Calculated properties

Crystal & Symmetry & Theory & Remark & ΔE$_f$ [eV/atom] \\
\hline
IrK$_4$S$_4$ & C2/m, #12 & optB88-vdW & not the ground state; doubtful: it includes the strain energy of another functional's geometry & -0.93 \\